At the HSE06 ΔSCF level, a Hf atom (bonded to 6 O at 2.07 to 2.32 Å; 1.9 Å from the defect's centre; 1.4 Å into the orthorhombic Hf0.5Zr0.5O2 from the interface) at an O vacancy (charge 0; 0.4 Å into the orthorhombic Hf0.5Zr0.5O2 from the interface) in a stack of orthorhombic Hf0.5Zr0.5O2(100) on amorphous SiO2 (remark: atoms' shifts narrowly missed their lab check; one small model of the interface; the alloy is an ordered stand-in; the frozen core made Hf's shifts 21% too large in test molecules) shows a Hf 4f chemical shift relative to the same atom in the absence of the defect of -0.69 eV. According to r2SCAN, P21/c-phase Hf0.5Zr0.5O2 with 12.5% of cation sites La, 6.25% of cation sites Ge and 3.12% of O sites vacant to compensate charge (zero stress, one Hf13Zr13La4Ge2O62 special quasirandom structure (SQS)) (remark: not checked against measurements) has a one third of the trace of the optical dielectric tensor of 4.64.